First-principles data

HSE06+D3(BJ) run on monoclinic Ti2ZrSnS8 (Cm) (remark: doubtful) finished: calculated energy gap = 0.67 eV
EAM (force field) run on hexagonal Zr3PtCu2Al3 (P-62m) (remark: doubtful: it relaxed to a cell whose proportions differ from the given one's by over 8%) finished: average volume per atom = 17.2 Å³ per atom
HISS run on beta-As2Te3, +1.6% biaxial strain in the (0001) plane finished: calculated minimum vertical band gap = 0.486 eV; vs experiment: unstrained As2Te3 (monoclinic, C2/m): band gap 1.0 eV (0 K)
DFT (PBEsol) run on monoclinic In4HgSeTe2 (P2/m), at 4 GPa finished: average volume per atom = 25.3 Å³ per atom